First-principles data

antimonyl bromide (Pbcm, No. 57) by r²SCAN+rVV10 -> net spin moment 0.0 Bohr magnetons per atom
Ba2Na2O (Fd-3m, No. 227) by r²SCAN -> net spin moment 0.0 Bohr magnetons per atom
CsAu (Pnma) by r²SCAN+rVV10 -> net spin moment 0.0 Bohr magnetons per atom
BrCs2N9Rb2 (Pn-3, No. 201) by r²SCAN -> net spin moment 0.0 Bohr magnetons per atom
KSbSn2Te4 (R-3m, No. 166) by r²SCAN+rVV10 -> net spin moment 0.0 Bohr magnetons per atom
MgTe4Y2 (P2/m, No. 10) by r²SCAN+rVV10 -> net spin moment 0.0 Bohr magnetons per atom
AlF5Pb (P4, No. 75) by r²SCAN -> net spin moment 0.0 Bohr magnetons per atom
magnesium carbodiimide (R-3m, No. 166) by HSE06 -> net spin moment 0.0 Bohr magnetons per atom
CaNZn (P4/nmm, No. 129) by r²SCAN+rVV10 -> net spin moment 0.0 Bohr magnetons per atom
Cs3CuSe4Ti (P2/c, No. 13) by r²SCAN -> net spin moment 0.0 Bohr magnetons per atom
AuKS2 (C2/m, No. 12) by r²SCAN+rVV10 -> net spin moment 0.0 Bohr magnetons per atom
Li2PPd (R3m, No. 160) by r²SCAN -> net spin moment 0.0 Bohr magnetons per atom